Calculations on BiSbTe2Se2 (C2/m) (2 + 2 superlattice) with WC (remark: doubtful: the gap is so narrow that the bands may be inverted) yield an average electron effective mass of 0.18 m_0.
Calculations on MgCd2Se2Te (Imm2) with DFT (PBEsol) yield an average electron effective mass of 0.10 m_0.